DFT results

## CN₄Si₂ (P2₁/m)
PBE results
computed band gap: 2.06 eV

## Mg₃O₄Zn (R-3m), N-for-O substitution (next to 6 Mg), 1 of 36 replaced
r2SCAN results
net spin moment of the cell: 1 μB
largest spin moment on one atom: 0.626 μB

## MoS₄Ta (Pm), 2D sheet, 1-layer
PBE+D3(BJ) results
density of states within about 0.2 eV of the Fermi level: 0.473 states/eV per atom

## rhombohedral BN, 2D sheet, 2L
r²SCAN+rVV10 results
remark: doubtful
electron affinity: 0.93 eV
lab value: BN (cubic, F-43m): electron affinity -0.3 eV

## Ga2NAs (R3m), (11-20) surface, 7.2 Å film
PBE+D3(BJ) results
remark: doubtful: it includes the strain energy of another functional's geometry
surface energy: 0.48 J/m²

## Cl₃Y (C2/m)
PBE+D3(BJ) results
mean distance from Y to its 6 nearest neighbours: 2.643 Å

## rock-salt PbSe (Fm-3m), Cl substituting for Se, 1 in 16
MACE-MPA-0 (machine-learned potential) results
substitution energy: -0.69 eV

## InO₃Sc (C2/m), (100) surface, film thickness 5.7 Å
PBEsol results
ionization potential: 6.15 eV

## InSb-I, (110) surface, film thickness 7.0 Å
revPBE results
remark: doubtful: it includes the strain energy of another functional's geometry
surface energy: 0.31 J/m²

## Ba₂CsI₂P (P-6m2), Te-for-I substitution, 1 of 8 replaced
LDA results
substitution energy: 1.73 eV

## GeSi₃Sn (R3m), neutral Si-site vacancy (site 5 of 6), supercell size: 30 atoms, reference: pure elements
PBEsol results
formation energy: 3.09 eV

## MoSTe (P-3m1), 2D sheet, 4L
PET-MAD-S 1.6+D3(BJ) (machine-learned potential) results
cleavage energy: 0.48 J/m²

## AlMo₃ (Immm)
EAM (force field) results
volume: 16.1 Å³ per atom

## Br₄Ge₃P₄Si (C2)
rev-vdW-DF2 results
formation energy: -0.03 eV per atom

## PdNi4 (R-3m), (10-11) surface, 4.5 Å film
MEAM (force field) results
surface energy: 1.83 J/m²

## hexagonal diamond Si, (0001) surface, slab thickness 19.1 Å, H-passivated
SCAN results
electron affinity: 3.83 eV

## Al₂B₁₂CN₁₃ (P1), closely spaced impurity pair
MACE-MPA-0 (machine-learned potential) results
remark: doubtful: it includes the strain energy of another functional's geometry
interaction energy of the pair (negative for attraction): -0.300 eV

## MoVS2Se2 (P-6m2), neutral S-on-Mo antisite, 24-atom cell
rev-vdW-DF2 results
mean outward shift of the defect site's first shell of neighbours: 0.051 Å
largest shift of a host atom: 0.072 Å

## Al₃AsGaIn₂Sb₅ (Cm)
PBEsol results
remark: doubtful: the gap is so narrow that the bands may be inverted
hole mass (harmonic mean over directions): 0.073 m_e

## SnSi4C5 (R3m), neutral C-on-Si antisite (site 4 of 4), 30-atom cell
PBE0 results
remark: doubtful: the step to a band edge, which was taken from another method's bands, may not hold here
computed widest gap near the Fermi level: 1.819 eV
computed gap between filled and empty levels: 1.819 eV

## MoSTe₃W (P3m1), vanadium-for-Mo substitution, 1 of 4 replaced
rev-vdW-DF2 results
remark: doubtful: the moment doesn't fit the electron count, so bands are partly filled on this k-mesh
net spin moment of the cell: 0.655 μB
largest spin moment on one atom: 0.148 μB

## O₄SiSn (C222₁)
HSE06@PBE results
computed widest gap near the Fermi level: 4.916 eV
computed gap between filled and empty levels: 4.916 eV

## Ge2BiSbSe5 (Cm)
TPSS results
remark: doubtful: the gap is so narrow that the bands may be crossed or inverted
computed band gap: 0.14 eV

## CuNiTi (I4mm), (110) surface, film thickness 10.8 Å
LDA results
density of states within about 0.2 eV of the Fermi level: 0.601 states/eV per atom